{"formula": "orthorhombic Ba4AgBi8", "sg": "Pmm2", "xc": "r2SCAN+rVV10", "DOS at EF [per eV per atom]": 0.30}
{"formula": "Hf6RuIn2", "sg": "P-62m", "xc": "r²SCAN", "DOS at EF [per eV per atom]": 1.00}
{"formula": "monoclinic Cu2AgAu2Ga2", "sg": "C2/m", "xc": "r²SCAN", "DOS at EF [per eV per atom]": 0.25}
{"formula": "Au2GeP2", "sg": "C2/m", "xc": "r²SCAN", "DOS at EF [per eV per atom]": 0.31}
{"formula": "Ba2RhAgGa", "sg": "P4/nmm", "xc": "r²SCAN", "DOS at EF [per eV per atom]": 0.51}
{"formula": "orthorhombic K2Cr3As3", "sg": "Amm2", "xc": "r²SCAN", "DOS at EF [per eV per atom]": 0.21}
{"formula": "hexagonal Er3Ni7B2", "sg": "P63/mmc", "xc": "r²SCAN", "DOS at EF [per eV per atom]": 0.46}
{"formula": "LaMg2P2", "sg": "P-3m1", "xc": "r²SCAN", "DOS at EF [per eV per atom]": 0.33}
{"formula": "rhombohedral Ba2Pt6SnB", "sg": "R-3m", "xc": "r²SCAN", "DOS at EF [per eV per atom]": 0.25}
{"formula": "YAu4Al2", "sg": "Pnma", "xc": "r²SCAN", "DOS at EF [per eV per atom]": 0.39}
{"formula": "ZrTi5Ru4", "sg": "P4/mmm", "xc": "r²SCAN", "DOS at EF [per eV per atom]": 0.41}
{"formula": "orthorhombic Mg3AgGa4", "sg": "Immm", "xc": "r²SCAN", "DOS at EF [per eV per atom]": 0.29}
{"formula": "hexagonal TbAgPb", "sg": "P63mc", "xc": "r²SCAN", "DOS at EF [per eV per atom]": 0.13}
{"formula": "YCo2P2", "sg": "P4/nmm", "xc": "r²SCAN", "DOS at EF [per eV per atom]": 0.44}
{"formula": "monoclinic Ca2AgGa2", "sg": "C2/m", "xc": "r²SCAN", "DOS at EF [per eV per atom]": 0.51}
{"formula": "Ba3Al2Si3", "sg": "Cmcm", "xc": "r²SCAN", "DOS at EF [per eV per atom]": 0.20}